Ca3Pd8Bi intermetallic (R3m) | r²SCAN | mean Bader charge on calcium atoms: 1.39 e | mean Bader charge on palladium atoms: -0.54 e | mean Bader charge on bismuth atoms: 0.18 e
Zn3(AsO4)2 (P21/c) | r²SCAN | mean Bader charge on zinc atoms: 1.42 e | mean Bader charge on arsenic atoms: 2.84 e | mean Bader charge on oxygen atoms: -1.24 e